We ran RPBE//r2SCAN+rVV10 on the reaction Zn-O-H* + Ti(OMe)4 → Zn-O-Ti(OMe)3* + MeOH (next cycle's ligand exchange; following O-H* + ZnMe2 → O-ZnMe* + CH4 and then O-ZnMe* + H2O → O-Zn(OH)* + CH4; the grafted Zn is bonded to one O and one OH of the surface) on (101) surface of α-cristobalite SiO2 with 4.9 Q³ silanols per nm² (1.63 nm² cell) (remark: r2SCAN+rVV10 missed its lab check on barriers) and found that its forward barrier from the adsorbed state is 0.70 eV, its E(TS) − E(separated reactants) is 0.38 eV, its E(TS) − E(adsorbed products) is 0.48 eV and its overall ΔE‡ including the desorption step (greatest rise from any state to any that follows it) is 0.70 eV.